First-principles data

harmonic transition-state theory on optB88-vdW//rev-vdW-DF2 gives the reaction Ru(C2H5)Cp(CO)2* + H* → RuCp(CO)2* + C2H6* on Ru(10-15) (remark: the same calculation in rev-vdW-DF2 missed its lab check on barriers; an adsorbate's ring lies on the surface, and has nearly left its metal; a much lower path may exist) a log10 kb (s⁻¹ per site, unit coverages) at 300 °C of -19.6.
harmonic transition-state theory on rev-vdW-DF2 gives the dissociation of adsorbed H2O into adsorbed OH and H on (CH3)3CN-precovered Mo(321) (3.0 (CH3)3CN per nm²) (in-plane cell area 1.67 nm²) (remark: this method missed its lab check on clean surfaces' barriers; the layer has a lower arrangement that the search missed; counts from the reactant's rearranged layer; the top may be too high, as its layer is in a higher form than the reactant's; the search may have missed a lower arrangement of the layer) a log10 kb (s⁻¹ per site, unit coverages) at 300 °C of -4.3.